Computed values

crystal	space group	case	theory	result
orthorhombic Nb<sub>2</sub>CN	Imm2	under biaxial strain of +3% in the (010) plane	DFT (PBE)	longest C–X distance (X = first-shell neighbor) 2.311 angstrom; strain perpendicular to the (010) plane -0.827 %
orthorhombic Si<sub>3</sub>C<sub>2</sub>Ge	Cmc2<sub>1</sub>	at p = 8 GPa	DFT (PBEsol)	longest C–X distance (X = first-shell neighbor) 1.916 angstrom; relative volume variation -5.138 %
monoclinic Hf<sub>3</sub>CN<sub>2</sub>	P2<sub>1</sub>/m	under biaxial strain of +1% in the (001) plane	r2SCAN meta-GGA	longest C–X distance (X = first-shell neighbor) 2.285 angstrom; strain perpendicular to the (001) plane -0.613 %
orthorhombic Ta<sub>3</sub>TiC<sub>4</sub>	Pmmm	+1.5% uniaxial strain parallel to [010]	DFT (PBE)	longest C–X distance (X = first-shell neighbor) 2.259 angstrom; mean lateral strain ε<sub>lat</sub> -0.197 %
orthorhombic Si<sub>2</sub>CGe	Pmn2<sub>1</sub>	under biaxial strain of -0.75% in the (001) plane	DFT (PBEsol)	longest C–X distance (X = first-shell neighbor) 1.965 angstrom; strain perpendicular to the (001) plane 0.294 %
TaMo2CN2	Cm	+1.6% biaxial strain in the (100) plane	DFT (PBEsol)	longest C–X distance (X = first-shell neighbor) 2.256 angstrom; strain perpendicular to the (100) plane -0.878 %